Calculated properties

ωB97M-V/C-PCM//B3LYP-D4 gives the aqueous oxidation of the Ge-H bond of Ge(GeH3)2F-H (a cluster model of germanium) by HO2⁻ (3 further explicit waters, etchant at 1 mol/L, multistep oxidation) (remark: this method missed its lab check; no saddle was found, so a constrained structure stands in for it) a free energy of the Ge–O bond-forming transition state TS1 relative to the isolated reactants at 25 °C of 20.5 kJ/mol.

HSE06 on r2SCAN geometries gives an O atom (bonded to 1 In and 2 Ga; 3.04 Å from the defect) at an O vacancy (charge 0; the missing O was bonded to 1 In and 2 Ga; nearest metals Ga at 1.6 Å, In at 1.6 Å, Ga at 2.7 Å, Ga at 3.0 Å and In at 3.2 Å) in a-In-Ga-O (cation ratio In:Ga = 1:1) (remark: such values missed their lab check; a learned potential made the glass; the sign means little, as η is near 1) a ¹⁷O C_Q of 3.65 MHz.

r2SCAN+rVV10//rev-vdW-DF2 predicts that the SbCl₅ crystal (molecular crystal, space group C2221) (remark: the same calculation in rev-vdW-DF2 missed its lab check on differences between like compounds; melting and decomposition are ignored) has a log10 VP (Pa, -50 °C) of -0.5, a log10 VP (Pa, 0 °C) of 1.9, a log10 VP (Pa, 25 °C) of 2.8, a log10 VP (Pa, 50 °C) of 3.6 and a T_subl at p_sat = 1 Torr of 278 K.

PBEsol predicts that a single Rh adatom on Mo(100) (remark: the same calculation in r2SCAN+rVV10 missed its lab check on barriers; a lower route may have been missed; probably depends on the cell's size) has an adatom–surface atom exchange barrier, Eex of 0.963 eV.

r²SCAN predicts that an In atom (bonded to 5 O; 3.82 Å from the defect) at interstitial H (charge -1; as H on metal; nearest metals In at 1.8 Å, In at 2.0 Å, In at 2.8 Å, In at 3.2 Å and In at 3.3 Å) in amorphous In2O3 (remark: not checked against measurements; a learned potential made the glass; usually not the lowest form at this charge; without the cell's charged background, about 0.2 eV higher per unit of positive charge; with the core hole its sign may differ) has an In 1s binding energy shift in the initial-state approximation, relative to the In mean in the pristine film of -0.28 eV and a defect-induced initial-state shift in the In 1s binding energy of the same atom of -0.18 eV.

r²SCAN gives an In atom (neighbours O at 2.07, 2.07, 2.18, 2.21, 2.43 and 2.43 Å; nearest metal Zn at 2.93 Å; 7.57 Å from the defect) at an O vacancy holding one H (charge 0; as H on metal; the missing O was bonded to 2 In and 2 Zn; nearest metals Zn at 1.7 Å, Zn at 1.7 Å, In at 2.7 Å, Ga at 3.0 Å and In at 3.2 Å) in amorphous InGaZnO4 (cooled at 270 K/ps) (remark: a learned potential made the glass; the structure isn't a minimum in HSE06; it may ionize in a larger cell; this form is never the stable one in HSE06) a s-orbital spin population in the atom's PAW sphere of 0.002 electrons, a p-electron spin moment of the atom within its PAW sphere of 0.000 electrons and a local d spin magnetization in the PAW sphere of 0.000 electrons.

ωB97M-V/SMD//B3LYP-D4 with no outer waters predicts that aqueous [Zr(C5H7O2)(OH)(H2O)4]²⁺ (pentagonal bipyramidal, singlet, ligand bound by 2 carbonyl O; ligand, in any protonation state: acetylacetonate) has a q_IAO(Zr) of 1.77 e, an intrinsic atomic orbital charge on the acetylacetonate ligand of -0.27 e, a mean net charge per inner-sphere water molecule in the intrinsic atomic orbital basis of 0.20 e, a sum of IAO atomic charges over the OH ligand of -0.32 e and an IAO charge on the most positive H of 0.449 e.

r²SCAN predicts that an In atom (neighbours O at 2.01, 2.11, 2.20, 2.25 and 2.26 Å; nearest metal Zn at 2.96 Å; 2.32 Å from the defect) at an O vacancy (charge +1; the missing O was bonded to 1 In, 1 Ga and 2 Zn; nearest metals Zn at 1.7 Å, Zn at 2.0 Å, In at 2.3 Å, Ga at 2.9 Å and Ga at 3.7 Å) in non-crystalline In–Ga–Zn oxide with [In]:[Ga]:[Zn] = 1:1:2 (remark: not checked against measurements; a learned potential made the glass; this method's Ga and In couplings were 30 to 70% too small in two measured radicals; the isotropic part lacks core polarization; this form is never the stable one in HSE06) has an isotropic hyperfine interaction with the indium-115 nucleus of 92.0 MHz, a ¹¹⁵In HFCC (smallest-magnitude principal component) of 75.0 MHz, a principal ¹¹⁵In hyperfine coupling constant of intermediate magnitude of 80.0 MHz and a ¹¹⁵In HFCC (largest-magnitude principal component) of 121 MHz.

r²SCAN predicts that a silicon interstitial defect in zincblende BP (in the q = +2 charge state) has a Si–B distance to the 4 nearest B neighbors of 2.02 Å, a Si–B bond-stretching force constant (4 nearest B neighbours) of 7.7 eV/Å², a Si–P distance to the 6 nearest P neighbors of 2.41 Å and a Si–P bond-stretching force constant (6 nearest P neighbours) of 6.0 eV/Å².

ωB97M-V//ωB97X-D3(BJ) gives the gas-phase dissociative electron attachment e⁻ + tBu-dad → (CH3)3CNCHCHN + tBu⁻ (parent molecule: 1,4-di-tert-butyl-1,4-diazabutadiene) (remark: not checked against measurements) a thermochemical threshold at 0 K of 3.31 eV.

LAK on r2SCAN geometries predicts that an In atom (bonded to 5 O; 3.72 Å from the defect) at an O vacancy holding two H (charge 0; as two H on metals; the missing O was bonded to 2 In, 1 Ga and 1 Zn; nearest metals Zn at 1.9 Å, Ga at 2.1 Å, In at 2.5 Å, In at 3.1 Å and In at 3.6 Å) in non-crystalline In–Ga–Zn oxide with [In]:[Ga]:[Zn] = 3:2:1 (remark: such values missed their lab check, which had only other elements; a learned potential made the glass; the sign means little, as η is near 1) has a QCC C_Q for In-115 of 240 MHz.

transition-state theory on HSE06-D3(BJ)//r2SCAN+rVV10 predicts that methoxo(methyl)bis(methylcyclopentadienyl)hafnium adsorbed on a full inhibitor layer of (dimethylamino)trimethylsilane (bound by SiMe3(NMe2) + H* → SiC3H9* + C2H7N; 2.8 per nm²) on amorphous SiO₂ film surface with an areal OH density of 4.1/nm² (1.45 nm² of surface per supercell) (remark: not checked against measurements; one patch of a glass that a learned potential made; the slab has a lower form; with estimated vibrations) has a log10[k_des,mol (s⁻¹)] at 150 °C of 10.8 and a log10[k_des,mol (s⁻¹)] at 250 °C of 12.3.